Calculated properties

When a neutral Al vacancy in Al3PO7 (R3m) (33-atom cell) is calculated with PBEsol+D3, the total spin magnetic moment of the cell is 3 Bohr magnetons and the maximum site-projected spin moment is 0.397 Bohr magnetons.

When a neutral Ba-on-K antisite in K2BaMo2O8 (R-3m) (26-atom cell) is calculated with AM05, the total spin magnetic moment of the cell is 0.973 Bohr magnetons and the maximum site-projected spin moment is 0.310 Bohr magnetons.

We ran rVV10 on a 2D slab of AgBSe₂ (P1̄) (1 monolayer) and found that its electron affinity (EA) is 4.21 eV.

We ran rev-vdW-DF2 on neutral V_Ge (next to 4 Cu and 4 Ta) in TaCuGe₂ (P4/nmm) (32-atom simulation cell) and found that its density of states N(E) averaged over approximately E_F ± 0.4 eV is 0.287 states/eV per atom.